CuMgNiZn (space group #216) (at 2.5 GPa) was studied in PET-OMat-S (machine-learned potential), where its min. optical phonon freq. at Γ (imag. as negative) equals 136.3 cm⁻¹.

Within DFT-PBEsol, ordered Sn0.1Si0.3Ge0.6 (space group #8) (at 4 GPa) is found to have a min. optical phonon freq. at Γ (imag. as negative) of 55.27 cm⁻¹.

Within DFT-PBEsol, Fe5Ga (space group Cmmm) (-0.8% biaxial strain in the (001) plane) is found to have a min. optical phonon freq. at Γ (imag. as negative) of 107.5 cm⁻¹.

Within r2SCAN+D4, O2Sr (space group #63) (-1% uniaxial deformation along [100]) is found to have a min. optical phonon freq. at Γ (imag. as negative) of 84.75 cm⁻¹, a mean high-frequency relative permittivity of 2.678 and a directionally averaged long-wavelength refractive index of 1.636.

SnGeSTe (space group Cm) was studied in SevenNet-0 (machine-learned potential) (remark: doubtful: it relaxed to a cell whose proportions differ from the given one's by over 8%), where its min. optical phonon freq. at Γ (imag. as negative) equals 35.76 cm⁻¹.

ordered Mg0.5Cd0.5O (space group #122) was studied in DFT (r2SCAN), where its min. optical phonon freq. at Γ (imag. as negative) equals 101.9 cm⁻¹, its mean high-frequency relative permittivity equals 3.876 and its directionally averaged long-wavelength refractive index equals 1.969.

Within DFT-PBEsol, Mo2Ti (space group #63) is found to have a min. optical phonon freq. at Γ (imag. as negative) of 136.0 cm⁻¹, an electron-phonon coupling strength λ of 0.446 and a mean free path le of conduction electrons at room temperature of 6.636 nm.

Within DFT-PBEsol, Al2GaIn2Sb5 (space group #44) is found to have a min. optical phonon freq. at Γ (imag. as negative) of 37.82 cm⁻¹.